| formula | space group | functional | result |
|---|---|---|---|
| Li2SrCrO4 | I-42m | OFR2 | volume 11.6 Å³ per atom |
| In2AlGaP2As2 | Ima2 | PBEsol | formation energy per atom -0.29 eV per atom |